Computed values

We ran r²SCAN-D4//ωB97X-D3(BJ) on the gas-phase EI fragmentation GeFBr2 + e⁻ → [GeBr2]⁺ + F + 2e⁻ (remark: not checked against measurements) and found that its 0 K thermochemical limit for the reaction is 12.94 eV.

When an O atom (bonded to 1 In, 1 Ga and 1 Zn; to 2 In, 1 Ga and 1 Zn without the defect; 1.97 Å from the defect) at an O vacancy (charge +2; the missing O was bonded to 1 Ga and 3 Zn; nearest metals Ga at 1.8 Å, Zn at 2.0 Å, Zn at 2.2 Å, Zn at 2.7 Å and In at 3.6 Å) in amorphous In-Ga-Zn-O (In:Ga:Zn = 2:1:2) is calculated with r²SCAN (remark: such values missed their lab check; a learned potential made the glass), the ¹⁷O NMR quadrupolar coupling parameter C_Q is 4.39 MHz and the η (EFG) is 0.46.

When gas-phase protolytic ligand exchange between MoCl4 and HN(CH3)2 forming Mo(N(CH3)2)Cl3 and HCl is calculated with transition-state theory with Eckart tunneling on PBE0-D3(BJ)//ωB97X-D3(BJ) (remark: the same calculation in ωB97M-V missed its lab check on rates), the log10 rate constant (cm3 molecule-1 s-1, 100 °C, high-P limit) is -18.1, the log10 rate constant (cm3 molecule-1 s-1, 200 °C, high-P limit) is -17.2, the log10 rate constant (cm3 molecule-1 s-1, 300 °C, high-P limit) is -16.5 and the log10 rate constant (cm3 molecule-1 s-1, 400 °C, high-P limit) is -16.0.

When niobium at an interstitial site in Si (charge +2, spin 3/2, about Td symmetry, nucleus: Si with 4 Si at 2.35 to 2.44 Å and 1 Nb at 2.79 Å, 2.79 Å from the atom with the most spin, mean of 6 alike) is calculated with HSE06 (remark: sensitive to the k-mesh), the local spin population from Voronoi analysis is 0.128 electrons, the l = 0 projected spin population in the atom's PAW sphere is 0.001 electrons, the p-orbital spin population in the atom's PAW sphere is 0.040 electrons and the d-orbital spin population in the atom's PAW sphere is 0.001 electrons.

When wurtzite GaN doped with 2.08% B on the cation sites (stress-free, one quasi-random Ga47BN48 cell, single domain) is calculated with HSE06 (remark: the same calculation in r2SCAN+rVV10 missed its lab check), the piezoelectric tensor component d33 is 2.5 pm/V, the piezoelectric tensor component d31 is -1.3 pm/V, the piezoelectric tensor component d15 is -2.8 pm/V and the d33,f (clamped film, along c) is 1.85 pm/V.

We ran ωB97X-D3(BJ) on gaseous V(OMe)4⁺ (singlet, cation of: tetramethoxovanadium) and found that its V–O distance (center to ligand) is 1.692 Å, its smallest O–V–O bond angle is 109 degrees and its θ_max(O–V–O) is 110 degrees.

We ran HSE06 on the N dopant at the O site of amorphous Ga-Zn-O with cation ratio Ga:Zn = 1:2 (at an O site originally bonded to Zn at 1.96 Å, Zn at 1.97 Å, Zn at 1.99 Å, Zn at 2.00 Å) (remark: a learned potential made the glass; not checked against measurements, and a related check on crystals missed; one site in one model) and found that its energy change on filling the oxygen vacancy from ½N2 (charge 0 before and -1 after, Fermi level at the conduction band edge, negative if favourable) is 0.09 eV and its energy change on filling the oxygen vacancy from ½N2 (charge +2 before and -1 after, Fermi level at the conduction band edge, negative if favourable) is -0.80 eV.

When N on O's site in amorphous In-Ga oxide (In:Ga = 2:1) (at an O site originally bonded to Ga at 1.86 Å, Ga at 1.94 Å, In at 2.26 Å) is calculated with HSE06 (remark: a learned potential made the glass; not checked against measurements, and a related check on crystals missed; a single hole may be bound too weakly; one site in one model), the (+/0) level's depth below the conduction band minimum is 0.08 eV, the (0/-) level's depth below the conduction band minimum is 0.91 eV, the (+/0) level relative to the valence band maximum is 2.30 eV and the (0/-) level relative to the valence band maximum is 1.47 eV.

We ran binary-encounter-Bethe (BEB) theory on Hartree-Fock orbitals with an ωB97M-V threshold on gaseous IrCl2(OH) (name: dichloro(hydroxo)iridium) (remark: not checked against measurements; Hartree-Fock's electronic state may differ from DFT's; a ground state's spin is unsure) and found that its maximum total electron-impact ionization cross section is 12.7 Å² and its electron energy E_max at peak ionization cross section is 78 eV.

When a vacancy of Al in wurtzite AlN (P63mc) (net spin 3 μB at charge 0 and 2 μB at charge -1) is calculated with HSE06 (remark: such values missed their lab check), the emission FWHM at 0 K for hole capture in charge state -1 is 0.50 eV.

When SnO2 (P42/mnm) with P on 4.17% of the Sn sites (1.1×10²¹ cm⁻³) (periodic array of neutral dopants, at the undoped r2SCAN lattice, no spin-orbit coupling) is calculated with r²SCAN (remark: not checked against measurements), the calculated E_g (undoped host) is 1.787 eV.

When a struck O lattice atom in HfO2 (monoclinic baddeleyite structure, axes a < b < c, β = 99°, bonded to 3 Hf, 192-atom cell at 0 K, kicked about 3° off the line of one of its bonds, away from that neighbour, 33° from pointing at a bonded neighbour, 112° from the c axis, on a line that passes 1.0 Å from the O atom 2.3 Å ahead) is calculated with r²SCAN molecular dynamics, the peak kinetic energy of any non-PKA atom (11.9 eV recoil) is 2.0 eV, the peak kinetic energy of any non-PKA atom (17.2 eV recoil) is 2.2 eV, the peak kinetic energy of any non-PKA atom (24.8 eV recoil) is 3.8 eV, the peak kinetic energy of any non-PKA atom (27.1 eV recoil) is 4.4 eV and the peak kinetic energy of any non-PKA atom (29.7 eV recoil) is 5.0 eV.